According to rev-vdW-DF2, Ti(CH3NCH2)(N(CH3)2)Cl2 adsorbed on Si/Ti-terminated C54-TiSi2(131) (axes a < b < c) (remark: this method missed its lab check) has a formation energy E$_{f}$ with respect to solid titanium and gaseous CH$_{4}$, NH$_{3}$, HCl and H$_{2}$ of -3.13 eV.